First-principles data

[r²SCAN+rVV10] matlockite-type lead fluorobromide: heat of formation = -1.88 eV per atom
[r2SCAN] YFeB4 (Pbam, No. 55): modulus of rigidity (G) = 190 GPa, Young's modulus of elasticity = 429 GPa
[HSE06] Cs2ZnSe2 (Ibam, No. 72): average volume per atom = 36.5 Å^3/atom
[r2SCAN] Hf3Ni4Ge4 (Immm, No. 71): heat of formation = -0.70 eV per atom
[HSE06] RbC2O2 (C2/m, No. 12): computed direct band gap = 4.31 eV, computed SOC-corrected band gap = 4.20 eV
[r2SCAN] Hf6Co7Al16 (Fm-3m, No. 225), (311) face: γ_surf = 2.19 J m⁻²
[r2SCAN] CaNiGe2 (Cmcm), (131) surface, no spin: electron work function = 3.98 eV
[r2SCAN] ZnGeAsP (I212121): modulus of rigidity (G) = 49 GPa, Young's modulus of elasticity = 122 GPa
[HSE06] ZrTi2N4 (Fd-3m, No. 227): computed direct band gap = 1.55 eV, computed SOC-corrected band gap = 1.15 eV
[r2SCAN] La5Sn2Te2 (Cmce, No. 64), (100) face (remark: on (100), next to La): E_FS(H2O dissociation, adjacent fragments, r²SCAN) = -3.19 eV
[RPBE] Li2BaZn (R3m), (0001) surface (remark: relaxed again to a volume 9% larger than its try's): hydrogen adsorption energy calculated with the RPBE functional = -0.473 eV, ΔE_ads(CO) at the RPBE level = -0.90 eV, energy of adsorption of H minus that of CO using the Hammer–Hansen–Nørskov revised PBE (RPBE) functional = 0.43 eV
[r2SCAN] Sc5C (R-3m, No. 166), (10-17) face: γ_surf = 1.28 J m⁻²